Computed values

Task: estimate the MACE-MPA-0 (machine-learned potential) result for Pt6Al7InSi (#1).
Answer: bulk elastic modulus 151 GPa

Task: estimate the r²SCAN+rVV10 result for the (010) surface of GaAlS2Se (Cm) (9.3 Å film) (remark: doubtful: the cells may differ in a second way, such as a distortion that only some of them made, so their differences needn't come from the stated change).
Answer: calculated lowest direct bandgap 2.503 eV

Task: estimate the DFT-HSE06 result for a (110)-oriented film of ZrTiCu (about 9 Å thick, with gold in place of the outermost copper).
Answer: calculated band gap 0.00 eV

Q: What does r²SCAN+rVV10 give for Pt2NiCu3 (C2/m)?
A: The calculated band gap is 0.00 eV.

Task: estimate the PET-OMat-S (machine-learned potential) result for the (10-10) Y3Ag2Al surface (#164) (17.5 Å thick).
Answer: surface energy 0.98 J m-2

Task: estimate the DFT-r2SCAN result for the Mo(Nb) defect in Hf4NbC4 (#87) (substituted fraction x = 1/4).
Answer: lattice constant a 7.231 Å, c-axis length 4.636 Å, average nearest-neighbor distance at the 4-coordinate dopant site 2.232 Å and relative variation of the volume per atom -0.651 %

Task: estimate the DFT-HSE06 result for the (10-10) surface of HfCuZn (P-62m) (5.8 Å film).
Answer: mean density of states in a window of roughly ±0.2 eV centred on EF 0.714 states/eV per atom

Q: What does mTASK give for the Sb(Nb) defect (site 2 of 2) in Zr3TaNb2N6 (#156) (substituted fraction x = 1/8)?
A: The mean density of states in a window of roughly ±0.4 eV centred on EF is 0.304 states/eV per atom.

Q: What does DFT-r2SCAN give for the (11-20) LiLuTe2 surface (#164) (4.2 Å thick)?
A: The calculated band gap is 2.16 eV.

Q: What does r²SCAN+D3(BJ) give for a sheet of ZrS2 (R-3m) (3 layers)?
A: The cleavage energy is 0.34 J m-2.

Q: What does DFT-r2SCAN give for TiAl7 (P2/m)?
A: The lattice constant a is 4.920 Å, the unit-cell parameter b is 2.858 Å and the c-axis length is 9.213 Å.

In the lab, Al0.8Ga0.2Sb (alloy, F-43m) shows a band gap of 1.49 eV (300 K, cast ingot, p-type 8.6e17 to 2.8e18 cm-3, optical).
Q: What does DFT-r2SCAN give for GaAl4Sb5 (#119)?
A: The calculated band gap is 1.20 eV.